Simulation summary

monoclinic Na₂Cu₂B₁₂O₂₁ (space group C2/c); r²SCAN+U; electric field gradient (EFG) V_zz at sodium nuclei 0.99 ×10²¹ V/m²; η_Q(Na) 0.73; magnitude of the Na quadrupole coupling constant 2.49 MHz; position of the highest-frequency peak in the sodium NQR spectrum 1.35 MHz; electric field gradient (EFG) V_zz at copper nuclei -16.5 ×10²¹ V/m²; η_Q(Cu) 0.06